DFT results

compound; system; method; remark; result
substrate-free Hf0.5Zr0.5O2 film 6 cation layers thick, cut parallel to the (001) plane of the antipolar Pbca crystal; clean film at a biaxial strain of -1.5%, Hf planes alternating with Zr planes, indexed to a 10.0 × 5.2 × 5.1 Å bulk cell; r2SCAN+rVV10; not checked against measurements; "cation interlayer distance d_1,2, counted from the surface and averaged over the two sides of the slab 2.316 Å; cation interlayer distance d_2,3, counted from the surface and averaged over the two sides of the slab 2.608 Å; cation interlayer distance d_3,4, counted from the surface and averaged over the two sides of the slab 2.561 Å"
a free-standing (112) film of 8 cation layers cut from tetragonal (P42/nmc) HfO2; indexed on a 3.6 × 3.6 × 5.2 Å cell, with 2 × (O replaced by 2 F) on each face per 36 Å² cell; r2SCAN+rVV10; "not checked against measurements; it may have no barrier to the lower form; only metastable"; "cation layer 1–2 spacing (numbering from the higher-E_vac side) 1.710 Å; cation layer 2–3 spacing (numbering from the higher-E_vac side) 1.894 Å; cation layer 3–4 spacing (numbering from the higher-E_vac side) 1.794 Å; cation layer 4–5 spacing (numbering from the higher-E_vac side) 1.841 Å; cation layer 5–6 spacing (numbering from the higher-E_vac side) 1.793 Å; cation layer 6–7 spacing (numbering from the higher-E_vac side) 1.907 Å"
unsupported 8-cation-layer (011) slab cleaved from ferroelectric o-ZrO2 (Pca21); c-axis polarization, per 38 Å² cell: 1 extra NH2⁻ on the positive side, 1 extra H⁺ on the negative side; r2SCAN+rVV10; not checked against measurements; "interlayer separation Δz between cation planes 1 and 2 (plane 1 at the positive polar surface) 1.383 Å; interlayer separation Δz between cation planes 2 and 3 (plane 1 at the positive polar surface) 1.997 Å; interlayer separation Δz between cation planes 3 and 4 (plane 1 at the positive polar surface) 1.733 Å; interlayer separation Δz between cation planes 4 and 5 (plane 1 at the positive polar surface) 1.842 Å; interlayer separation Δz between cation planes 5 and 6 (plane 1 at the positive polar surface) 1.749 Å; interlayer separation Δz between cation planes 6 and 7 (plane 1 at the positive polar surface) 1.882 Å"
freestanding (0001)-oriented α-Al2O3 (corundum structure, R-3c) film 8 cation layers thick; hkl in the 4.8 × 4.8 × 13.0 Å cell setting, NH-for-O substitution at 1 per 20 Å² on each face; r2SCAN+rVV10; not checked against measurements; "cation interlayer distance d_1,2, counted from the surface and averaged over the two sides of the slab 1.718 Å; cation interlayer distance d_2,3, counted from the surface and averaged over the two sides of the slab 2.217 Å; cation interlayer distance d_3,4, counted from the surface and averaged over the two sides of the slab 2.179 Å; cation interlayer distance d_4,5, counted from the surface and averaged over the two sides of the slab 2.151 Å"
substrate-free GeO2 film (tetragonal rutile, P42/mnm) with (100) orientation and 8 layers of cations; bare surfaces; r2SCAN+rVV10; not checked against measurements; "cation interlayer distance d_1,2, counted from the surface and averaged over the two sides of the slab 2.201 Å; cation interlayer distance d_2,3, counted from the surface and averaged over the two sides of the slab 2.206 Å; cation interlayer distance d_3,4, counted from the surface and averaged over the two sides of the slab 2.202 Å; cation interlayer distance d_4,5, counted from the surface and averaged over the two sides of the slab 2.200 Å"
self-supporting (100)-cut sheet of tetragonal anatase (I41/amd) TiO2 made up of 8 layers of cations; +2% in-plane biaxial strain, unpassivated; r2SCAN+rVV10; not checked against measurements; "cation interlayer distance d_1,2, counted from the surface and averaged over the two sides of the slab 1.552 Å; cation interlayer distance d_2,3, counted from the surface and averaged over the two sides of the slab 2.123 Å; cation interlayer distance d_3,4, counted from the surface and averaged over the two sides of the slab 1.662 Å; cation interlayer distance d_4,5, counted from the surface and averaged over the two sides of the slab 2.040 Å"
a free-standing (001) film of 6 cation layers cut from β (C2/m) Ga2O3; indexed on a 12.2 × 3.0 × 5.8 Å cell, 2×1 cell, with 5 H2O taken up on each face per 37 Å² cell; r2SCAN+rVV10; not checked against measurements; "cation interlayer distance d_1,2, counted from the surface and averaged over the two sides of the slab 2.721 Å; cation interlayer distance d_2,3, counted from the surface and averaged over the two sides of the slab 2.931 Å; cation interlayer distance d_3,4, counted from the surface and averaged over the two sides of the slab 2.710 Å"
free-standing (01-11) film of 6 cation layers cut from hexagonal (P-3m1) La2O3; hkl for a 3.9 × 3.9 × 6.1 Å cell, 2×1 in-plane cell, +1 NH3 per face per 55 Å²; r2SCAN+rVV10; not checked against measurements; "cation interlayer distance d_1,2, counted from the surface and averaged over the two sides of the slab 2.942 Å; cation interlayer distance d_2,3, counted from the surface and averaged over the two sides of the slab 3.008 Å; cation interlayer distance d_3,4, counted from the surface and averaged over the two sides of the slab 2.956 Å"
free-standing (110) film of 10 cation layers cut from zinc blende (F-43m) AlN; hkl for a 4.4 × 4.4 × 4.4 Å cell, 2×2 in-plane cell, +5 H2O per face per 54 Å²; r2SCAN+rVV10; not checked against measurements; "cation interlayer distance d_1,2, counted from the surface and averaged over the two sides of the slab 1.628 Å; cation interlayer distance d_2,3, counted from the surface and averaged over the two sides of the slab 1.509 Å; cation interlayer distance d_3,4, counted from the surface and averaged over the two sides of the slab 1.558 Å; cation interlayer distance d_4,5, counted from the surface and averaged over the two sides of the slab 1.534 Å; cation interlayer distance d_5,6, counted from the surface and averaged over the two sides of the slab 1.549 Å"
free-standing (110) film of 7 cation layers cut from zinc blende (F-43m) ZnO; indices defined for lattice constants 4.5, 4.5, 4.5 Å, nothing adsorbed; r2SCAN+rVV10; not checked against measurements; "cation interlayer distance d_1,2, counted from the surface and averaged over the two sides of the slab 1.330 Å; cation interlayer distance d_2,3, counted from the surface and averaged over the two sides of the slab 1.673 Å; cation interlayer distance d_3,4, counted from the surface and averaged over the two sides of the slab 1.590 Å"
isolated slab of 6 cation layers cleaved from bulk Fm-3m fluorite CeO2 parallel to (100); with 4 adsorbed H2O per face in a 29 Å² surface unit cell; r2SCAN+rVV10; not checked against measurements; "cation interlayer distance d_1,2, counted from the surface and averaged over the two sides of the slab 2.713 Å; cation interlayer distance d_2,3, counted from the surface and averaged over the two sides of the slab 2.713 Å; cation interlayer distance d_3,4, counted from the surface and averaged over the two sides of the slab 2.714 Å"